DFT results

1. ilmenite-type MgGeO3: r2SCAN, of the electrons alone, at long wavelengths refractive index (RI) 1.838, optical anisotropy Δn 0.081; vs observed: MgGeO3 (phase not stated): refractive index 1.741 (at 589 nm, least principal value)
2. Fe3NiPd4Al8 in Pm-3m: r2SCAN+rVV10 bulk modulus B0 160 GPa
3. Mo4Si in I4/mmm: r2SCAN crystal density 8.89 g/cm³, energy relative to competing phases 326 meV per atom, cohesive energy Ec 5.38 eV per atom, density of states at the Fermi level 0.76 per eV per atom
4. SiTeS in I2_12_12_1: HSE06 calculated lowest direct bandgap 1.82 eV